MgAu2F12 (space group P-4m2)
functional: r2SCAN+rVV10
average electron effective mass: 1.80 m_0

KLi4NbO5 (space group P-1)
functional: r2SCAN
average electron effective mass: 6.20 m_0